Simulation summary

r2SCAN meta-GGA run on AlNbRhRu (P4mm), (110) face, d_slab = 6.3 Å finished: mean nearest-neighbour distance = 2.578 Å, film thickness measured between the outermost atomic centers = 4.619 Å, shortest interatomic contact = 2.528 Å
DFT (PBEsol) run on Co4CuGa5 (P4/mmm), (110) surface, 8.0 Å film (remark: doubtful) finished: spin polarisation near the Fermi level = -4.89 %
MACE-MPA-0 (machine-learned potential) run on Ba2Ta2O7 (Cmcm), Sr substituting for Ba (12-fold site), 1 in 8 finished: substitution energy = -0.17 eV
r2SCAN meta-GGA run on Al6CuPt (Pmmm) finished: average DOS within approximately ±0.4 eV of the Fermi level = 0.305 states/eV per atom
r2SCAN+SOC run on AlHfPt (P-62m), (10-10) face, d_slab = 18.4 Å finished: surface formation energy = 2.28 J/m²
DFT (PBEsol) run on F3Ir2O2 (C2/c), (001) face, d_slab = 8.1 Å finished: surface formation energy = 1.45 J/m²
DFT (PBEsol) run on GaLa2Ni2 (Cmmm) finished: compression modulus = 75 GPa
HSE06 hybrid DFT run on Mn2Pd3 (I4/mmm), (001) face, d_slab = 15.5 Å (remark: not the ground state) finished: net spin moment = 1.93 μ_B/atom